AcCuMg₂ (#63) / DFT (r2SCAN) / bulk modulus B0 44 GPa
La₄OsSi (#11) / DFT (r2SCAN) / bulk modulus B0 48 GPa
ordered ZnSnSb₁.₅As₀.₅ (#5) / r2SCAN+rVV10 / bulk modulus B0 53 GPa
AgSb3 (R-3m) / r2SCAN+rVV10 / bulk modulus B0 70 GPa
NdCuTe2 (P21/c) / DFT (r2SCAN) / bulk modulus B0 53 GPa
Ga2AlSb3 (I-4m2) / r2SCAN+rVV10 / bulk modulus B0 56 GPa
FeV(PO4)2F2 (P-1) / r2SCAN+U / bulk modulus B0 60 GPa
AlAuY₂ (#225) / DFT (r2SCAN) / bulk modulus B0 78 GPa
SiAsSe (P-1) / r2SCAN+rVV10 / bulk modulus B0 23 GPa
Bi2Ru2O7 (Fd-3m) / DFT (PBEsol) / bulk modulus B0 194 GPa
GaGe₃Ti₂ (#38) / DFT (r2SCAN) / bulk modulus B0 119 GPa
CaDyScSe4 (P2/m) / DFT (r2SCAN) / bulk modulus B0 48 GPa